Calculated properties

formula, theory, remark, E_m of the substitutional P–Ir vacancy pair along [1-10] [eV], E_m of the substitutional P–Ir vacancy pair along [11-4] [eV], activation energy for migration of the P interstitial or interstitialcy along [1-10] [eV], activation energy for migration of the P interstitial or interstitialcy along [11-4] [eV]
P diffusion along the Σ9 (221)[1-10] symmetric tilt grain boundary in fcc Ir, DFT-r2SCAN, this method missed its lab check, 1.52, 1.66, 0.83, 4.01